Calculated properties

[r2SCAN] InGaZnO4 (amorphous), Zn atom (bonded to 4 O; 3.34 Å from the defect) at an O vacancy holding one H (charge +1; as H on metal; the missing O was bonded to 3 In and 1 Zn; nearest metals Zn at 1.8 Å, In at 2.2 Å, In at 2.3 Å, In at 2.5 Å and Zn at 3.0 Å) (remark: not checked against measurements; a learned potential made the glass; without the cell's charged background, about 0.2 eV higher per unit of positive charge; with the core hole its sign may differ): initial-state Zn 1s binding-energy shift (relative to its element's mean in the defect-free film) = 0.52 eV, initial-state Zn 1s binding-energy shift (relative to the same atom without the defect) = 0.03 eV